Calculated properties

compound  symmetry  functional  absorption of a small sphere in water (400 to 700 nm) [μm²/μm³]  absorption of a small sphere in water (700 to 1350 nm) [μm²/μm³]
MgAg5Al2  I4/mmm, #139  r²SCAN  15  4.9
RuPd3As2  Ibam  r²SCAN  14  3.6
Y3AgAu2  P4/mmm, #123  r²SCAN  32  6.5
Ca2NbPt3Si4  P-4m2, #115  r²SCAN  20  5.3
Pd9GaSn2  P4/mmm, #123  r²SCAN  13  2.7
Y5Ni2Si  I4/mcm  r²SCAN  19  5.7
Li4P3  Pnma, #62  r²SCAN  8.5  11
Ag5SF2  Cm, #8  r²SCAN  20  8.8
CrRh4  I4/m, #87  r²SCAN  7.0  2.2
BaPd2In2Ga  P4/mmm, #123  r²SCAN  25  6.1
CaCu5-type YFe5  -  r²SCAN  16  5.5
SrMgN  Cmcm, #63  r2SCAN+rVV10  13  30
Ca3Ir3Ge8  C2/m, #12  r²SCAN  14  4.5
Ca2Au3Ge2  C2/m, #12  r²SCAN  16  4.9
PdCu7  Fm-3m, #225  r²SCAN  23  3.3
ZrTaV2Ge2  P4mm, #99  r²SCAN  13  4.6
HfCuGa  P6_3/mmc, #194  r²SCAN  16  7.2
CaPt2Sn2  P21/m  r²SCAN  27  4.3
FeNi4  Immm, #71  r²SCAN  12  4.0
CoRuGaSi  F-43m, #216  r²SCAN  15  5.9
TaRu5Ga4  P4/mmm, #123  r²SCAN  11  8.8
Zr3Zn5  Cmmm, #65  r²SCAN  14  5.0
TiTa2Si2  P4/mbm, #127  r²SCAN  14  4.1
Sc8AsTe4Se3  R-3m  r²SCAN  18  13